Task: estimate the PBEsol result for rhombohedral Ta₂W₄Nb (R3̄m).
Answer: room-temperature resistivity 5.5 μΩ-cm

Task: estimate the PBEsol result for tetragonal AgLaZnIn₂ (I4mm) (on the lattice of MgLaZnIn2).
Answer: room-temperature resistivity 25.6 μΩ-cm